First-principles data

| Formula | Space group | Case | Theory | Result | experiment |
|---|---|---|---|---|---|
| La2Pd3Ga4Sn intermetallic | P-4m2 | neutral point defect La_Ga (site 3 of 3), periodic cell with 30 atoms | HSE06 | density of states within about 0.4 eV of the Fermi level 0.412 states/eV per atom | - |
| HfPdCu intermetallic | - | slab model of the (110) surface, t ≈ 7 Å, outermost Cu atoms replaced with Zn | LDA | density of states within about 0.2 eV of the Fermi level 0.648 states/eV per atom | - |
| WSnS3Se | Pmm2 | - | HSE06 | density of states within about 0.4 eV of the Fermi level 0.268 states/eV per atom | - |
| Fe6Co5Ni intermetallic | - | slab model of the (10-10) surface, thickness ≈ 10 Å, indexed as {211} in the underlying cubic cell, Pt substituted for the outermost Fe | BEEF-vdW | net moment 1.90 μB/atom | - |
| lead(IV) oxide | Pnma | (100) facet, t_film = 4.1 Å | MS-B86bl | calculated smallest direct gap 0.476 eV | - |
| yttrium gold telluride Y5AuTe4 | I4/m | (001) facet, t_film = 6.1 Å | r2SCAN | mean distance to the nearest neighbour 2.954 Å; distance between the film's outermost nuclei 3.672 Å; shortest distance between two atoms 2.673 Å | - |
| CdZn3Se2Te2 | Pmm2 | - | r2SCAN | lattice constant a 4.233 Å; lattice constant b 4.256 Å; lattice constant c 12.01 Å | - |
| Fe3Sn intermetallic | Fm-3m | - | r2SCAN | density of states within about 0.4 eV of the Fermi level 0.821 states/eV per atom; spin polarisation near the Fermi level -60.01 %; elastic constant C11 86.39 GPa; elastic constant C12 167.2 GPa; elastic constant C44 23.77 GPa; largest spin moment on one atom 2.791 μB | Fe3Sn (D0_19, P63/mmc): ordered moment = 2.27 μB (for Fe, 77 K) |
| Cr4AuGeC2 | P-6m2 | (11-20) facet, t_film = 5.8 Å | HSE06 | calculated band gap 0.00 eV | - |
| tantalum niobium silicide Ta2Nb4Si5 | C2/c | point defect W_Ta, 1 in every 8 substituted | r2SCAN | substitution energy 0.63 eV | - |
| LiNbO3-type MgTiO3 | R3c | - | SevenNet-0 (machine-learned potential) | elastic constant C44 54.47 GPa; Poisson's ratio (Hill average) 0.314 | - |
| Mg5Sc4 | I4/mmm | (101) surface, 8.4 Å film | HSE06 | density of states within about 0.2 eV of the Fermi level 0.995 states/eV per atom | - |
| magnesium beryllium selenide MgBeSe2 | I-42d | (110) facet, t_film = 4.0 Å | HSE06 | surface energy 0.37 J/m2 | - |
| sodium lithium telluride NaLiTe | Pnma | (010) facet, t_film = 9.1 Å | PBEsol | calculated smallest direct gap 2.072 eV | - |
| Mg4Cu2Zn | R-3m | - | PBEsol | energy of formation -0.02 eV/atom | - |
| manganese nickel antimonide MnNi5Sb | P4/mmm | neutral point defect V_Sb, 28-atom cell, chemical potentials of the pure elements | PBEsol | defect formation energy 3.48 eV | - |